Q: What does r²SCAN give for Cd₄SSe₂Te (R3m) (biaxial ε_∥ = -2%, (101̄0) plane)?
A: The E_strained − E_unstrained is 5.150 meV per atom and the mean in-plane stress (negative in compression) is -1.403 GPa.

Q: What does GGA-PBEsol give for Ge₃S₂Se₃Sn₂ (R3m) (under uniaxial strain of -1.5% in the [0001] direction) (remark: doubtful: it relaxed to a cell whose proportions differ from the given one's by over 8%)?
A: The E_strained − E_unstrained is 0.663 meV per atom and the uniaxial stress (+ tensile, − compressive) is -0.662 GPa.

Q: What does GGA-PBEsol give for α-O₇V₂Zn₂ (under +2.25% shear between [010] and [100])?
A: The E_strained − E_unstrained is 0.496 meV per atom and the shear stress is 0.532 GPa.

Task: estimate the TM result for Ga2AlNP2 (P3m1) (+2% biaxial strain in the (0001) plane) (remark: doubtful: the result may have an error that comes from the set-up or the analysis).
Answer: E_strained − E_unstrained 11.32 meV per atom

Q: What does GGA-PBEsol give for ordered Hf₀.₇₅Zr₀.₂₅O₂ (P4̄m2) (biaxial ε_∥ = -0.75%, (100) plane)?
A: The E_strained − E_unstrained is 1.190 meV per atom and the mean in-plane stress (negative in compression) is -2.350 GPa.

Task: estimate the vdW-DF2 result for Hf₂SSe₅Sn (Cm) (+3% [010] uniaxial strain, lateral dimensions fixed).
Answer: E_strained − E_unstrained 6.872 meV per atom and uniaxial stress (+ tensile, − compressive) 2.570 GPa

Q: What does r2SCAN+SOC give for GeMgS₄Zn (I4̄) (under uniaxial strain of -2.4% in the [110] direction)?
A: The E_strained − E_unstrained is 2.784 meV per atom and the uniaxial stress (+ tensile, − compressive) is -1.726 GPa.

Task: estimate the SevenNet-l3i5 (machine-learned potential) result for Ca₂N₂S (C2/c) (under uniaxial strain of +1.6% in the [010] direction).
Answer: E_strained − E_unstrained 0.486 meV per atom and uniaxial stress (+ tensile, − compressive) 0.560 GPa